Calculated properties

With hybrid DFT (HSE06), we obtain for GaHfIrMg (space group F4̄3m, #216) (remark: without LO-TO splitting) a highest phonon wavenumber at q = 0 (without LO–TO splitting) of 283 cm^-1.

Calculations on ordered Mg₀.₇₅Zn₀.₂₅Au (space group P4/mmm, #123) with DFT-LDA (remark: doubtful: it includes the strain energy of another functional's geometry) yield a formation energy per atom of -0.6 eV atom⁻¹.

Calculations on InNiSn (space group Imma, #74) with r2SCAN+rVV10 yield an electronic density of states near the Fermi level (within about 0.2 eV) of 0.429 states/eV per atom.

Calculations on CoHfMnRh (space group F4̄3m, #216) with PET-OMat-S (machine-learned potential) yield a Hill-averaged shear modulus GH of 65.22 GPa, an E_VRH of 170.8 GPa, a second-order elastic constant C11 of 209.2 GPa, a second-order elastic constant C12 of 119.8 GPa, a second-order elastic constant C44 of 84.05 GPa and a Poisson's ratio (Voigt–Reuss–Hill average) of 0.310.

Calculations on As₂BiCd₃Sb₃Sn₃ (space group Cm, #8) with PET-OMAD-S (machine-learned potential) yield a bulk elastic modulus of 40 GPa.

With hybrid DFT (HSE06), we obtain for Au₄HfMn (space group C2/m, #12) a min. optical phonon freq. at Γ (imag. as negative) of 67.49 cm^-1.

With DFT (PBEsol), we obtain for AgCd₂GaSe₄ (space group I4̄2m, #121) a formation energy per atom of -0.5 eV atom⁻¹.

Calculations on N₂OTaY (space group Pmc2₁, #26) with DFT (PBEsol) yield a static εr of 43.